DFT results

GGA-PBEsol run on In₂GaAlAs₄ [I4̄2m], Ga-site Pb (Pb(Ga)), 1/5 substitution (remark: doubtful) finished: substitution energy E_sub = 1.24 eV
OFR2 run on Ag₂Zn₅Al [I4/mmm], Zn-site Li (Li(Zn)) (next to 4 Ag, 2 Al and 6 Zn), 1/20 substitution (remark: doubtful: it includes the strain energy of another functional's geometry) finished: substitution energy E_sub = -0.77 eV
SG4 run on Ti₂ZnN MAX phase, N-site S (S(N)), 1/8 substitution (remark: doubtful: it includes the strain energy of another functional's geometry) finished: substitution energy E_sub = 2.46 eV
SOGGA run on SrAg₆Zn₆ [C2/m], Zn-site Au (Au(Zn)) (site 1 of 2), 1/12 substitution (remark: doubtful: it includes the strain energy of another functional's geometry) finished: substitution energy E_sub = -0.40 eV
r2SCAN+D3(BJ) run on HfTiSe₂Te₂ [P3m1], Te-site As (As(Te)) (site 1 of 4), 1/12 substitution finished: substitution energy E_sub = 0.67 eV
GGA-PBEsol run on Sc3ZrO6 [P21/m], As substituting for O (site 2 of 6), 1 in 24 finished: substitution energy E_sub = 7.48 eV
DFT-LDA run on laitakarite (Bi₄Se₃), Bi-site vanadium (3-fold site), 1/16 substitution (remark: doubtful: it includes the strain energy of another functional's geometry) finished: substitution energy E_sub = 2.53 eV
PET-OMat-S (machine-learned potential) run on ScPt9Sn2 [P4/mmm], Ge substituting for Sn, 1 in 4 finished: substitution energy E_sub = 0.57 eV
HSE06+D3(BJ) run on Hf₂SnSSe₅ [Cm], Se-site Sb (Sb(Se)) (site 3 of 3), 1/30 substitution (remark: doubtful: it includes the strain energy of another functional's geometry) finished: substitution energy E_sub = 2.77 eV
HSE06 hybrid DFT run on Cu₂ZnSiSTe₃ [Cm], Te-site Se (Se(Te)) (site 1 of 2), 1/12 substitution finished: substitution energy E_sub = -0.33 eV
SOGGA run on NiCu₈ [I4/mmm], Cu-site Li (Li(Cu)) (next to 10 Cu and 2 Ni), 1/24 substitution (remark: doubtful: it includes the strain energy of another functional's geometry) finished: substitution energy E_sub = 0.06 eV
HSE06 hybrid DFT run on zircon-type lanthanum vanadate, vanadium-site Cu (Cu(V)), 1/6 substitution finished: substitution energy E_sub = 12.77 eV
N12 run on La₂InGe₂ [P4/mbm], In-site Pb (Pb(In)), 1/6 substitution (remark: doubtful: it includes the strain energy of another functional's geometry) finished: substitution energy E_sub = 0.10 eV
r2SCAN+D3(BJ) run on In₃GaAl₂Sb₆ [Pmm2], Sb-site Ge (Ge(Sb)) (site 3 of 4), 1/24 substitution (remark: doubtful) finished: substitution energy E_sub = 0.79 eV
SevenNet-l3i5 (machine-learned potential) run on HfTa₅C₆ [C2/m], Ta-site Sn (Sn(Ta)) (site 3 of 3), 1/15 substitution finished: substitution energy E_sub = 5.14 eV
GGA-PBEsol run on La₂Fe₂Al₂C [C2/m], La-site Lu (Lu(La)), 1/8 substitution finished: substitution energy E_sub = -0.03 eV
WC run on TiAu2Al [Fm-3m], Pt substituting for Au, 1 in 16 (remark: doubtful: it includes the strain energy of another functional's geometry) finished: substitution energy E_sub = -0.93 eV
PET-OMAD-S (machine-learned potential) run on PdNb₂Te₆, Nb-site Sn (Sn(Nb)) in a sheet, 1/6 substitution finished: substitution energy E_sub = 2.24 eV
r2SCAN+rVV10 run on AgFeS₂O₈ [C2/m], Fe-site Mn (Mn(Fe)), 1/4 substitution (remark: not the ground state; doubtful: it includes the strain energy of another functional's geometry) finished: substitution energy E_sub = -0.92 eV
HSE06 hybrid DFT run on half-Heusler ScRhTe, Rh-site Pd (Pd(Rh)), 1/8 substitution (remark: doubtful: it includes the strain energy of another functional's geometry) finished: substitution energy E_sub = 1.34 eV
r2SCAN meta-GGA run on Cu₃FeSe₄ [P4̄3m], Fe-site Al (Al(Fe)), 1/4 substitution finished: substitution energy E_sub = -0.74 eV
GGA-PBEsol run on BaZrAs₂O₈ [C2/m], As-site Ge (Ge(As)), 1/8 substitution (remark: doubtful: two programs disagree under PBEsol) finished: substitution energy E_sub = 1.19 eV
HSE06 hybrid DFT run on Pd₃In₇ [Im3̄m], Pd-site Pt (Pt(Pd)), 1/12 substitution finished: substitution energy E_sub = -0.14 eV
GGA-PBEsol run on Ga₅BAs₆ [P1], As-site S (S(As)) (site 5 of 6), 1/24 substitution (remark: doubtful) finished: substitution energy E_sub = -0.16 eV